First-principles data

MFM capacitor at V = 0 (film: Pca21 Hf$_{0.5}$Zr$_{0.5}$O$_{2}$ (001), both electrodes: Mo (110)), 8 cation planes thick, ordered alloy, bcc Mo strained to fit the film, abrupt single-domain model, polarization counted from cubic fluorite, with Ta in place of all the outermost cations and 1/2 O added for each outermost cation at its top interface, polarized toward the top interface, planes counted from the interface that the polarization points away from
functional: r2SCAN+rVV10
remark: not checked against measurements
out-of-plane polar cation–anion displacement in cation layer 8: 0.43 Å